Simulation summary

Crystal & Symmetry & Method & Remark & Energy of formation [eV/atom] \\
\hline
ordered W0.5Mo0.5O3 & Amm2 & PBE & doubtful: it includes the strain energy of another functional's geometry & -1.97 \\
NaAlSSe & R3m & PET-MAD-S 1.6 (machine-learned potential) & - & -1.14 \\
Cr4Al13Ge4 & F-43m & PBE & - & -0.10 \\
Al2InN3 & I4/mmm & PET-OMAD-S (machine-learned potential) & - & -0.66 \\